Computed values

We ran r2SCAN+rVV10 shifted to the HSE06 gap on AuCs$_{3}$Se$_{2}$ [R-3c, No. 167] and found that its static refractive index n(0) is 1.98, its ion-clamped dielectric constant is 3.92, its refractive index at 589 nm is 2.08, its Δn(λ → ∞) is 0.272, its birefringence Δn at 589 nm is 0.340 and its V-number is 13.

We ran r²SCAN on PdPt3B2 [Pm] and found that its G-modulus is 56.9 GPa, its Young's modulus is 157 GPa, its Poisson's coefficient ν is 0.38, its theoretical density is 15.2 g/cc, its bulk modulus is 221 GPa and its A$_{U}$ is 1.4.

We ran r²SCAN on Ru$_{2}$ScSi$_{2}$ [I4/mmm, No. 139] and found that its absorptive part of the interband relative permittivity at 3 eV is 12 and its absorptive part of the interband relative permittivity at 5 eV is 9.8.

When Ac$_{4}$LiO$_{12}$Ti$_{3}$ [P-1, No. 2] is calculated with HSE06, the magnitude of the largest Ti magnetic moment within atomic spheres is 0.64 Bohr magnetons.